DFT results

DD-PBE0 on HSE06 geometries run on c-In2O3, Tc at the In position (Tc_In), charge +3, spin 1/2, on the In site with 6 O at a mean 2.19 Å, about C2 symmetry, nucleus: In with 5 O at 2.12 to 2.18 Å, 3.49 Å from the atom with the most spin, mean of 2 alike finished: ¹¹⁵In nuclear quadrupole coupling constant = 229 MHz, Voronoi atomic spin population ρ = 0.002 electrons
PBEsol on HSE06 geometries run on monoclinic HfO2, N at the O position adjacent to In at the Hf position (N_O–In_Hf), charge +3, spin 1/2, on the O site with 3 Hf at a mean 2.08 Å, about C1 symmetry, nucleus: In with 6 O at 2.07 to 2.26 Å, part of the defect, 2.93 Å from the atom with the most spin finished: ¹¹⁵In nuclear quadrupole coupling constant = 135 MHz, Voronoi atomic spin population ρ = 0.000 electrons
r²SCAN on HSE06 geometries run on InGaZnO4 (P2/m), Zn-on-Ga antisite defect adjacent to W at the In position (Zn_Ga–W_In), Ga and Zn ordered in rows, charge 0, spin 1, on the In site with 6 O at a mean 2.19 Å, about Cs symmetry, nucleus: In with 6 O at 2.14 to 2.21 Å, 3.32 Å from the atom with the most spin, mean of 2 alike (remark: sensitive to the k-mesh) finished: ¹¹⁵In nuclear quadrupole coupling constant = 149 MHz, Voronoi atomic spin population ρ = 0.024 electrons
r²SCAN on HSE06 geometries run on hexagonal GaN, Mn at the Ga position adjacent to In at the Ga position (Mn_Ga–In_Ga), charge 0, spin 2, about Cs symmetry, nucleus: In with 4 N at 2.10 to 2.14 Å, part of the defect, 3.18 Å from the atom with the most spin finished: ¹¹⁵In nuclear quadrupole coupling constant = -51.1 MHz, Voronoi atomic spin population ρ = 0.005 electrons
r²SCAN on HSE06 geometries run on rutile SnO2, In at the Sn position adjacent to In at the Sn position (In_Sn–In_Sn), charge +1, spin 3/2, about C1 symmetry, nucleus: In with 6 O at 2.06 to 2.29 Å, part of the defect, 2.22 Å from the atom with the most spin (remark: a lower, rearranged state exists; a state with opposed spins is lower; the ground state is unsure) finished: ¹¹⁵In nuclear quadrupole coupling constant = 144 MHz, Voronoi atomic spin population ρ = -0.009 electrons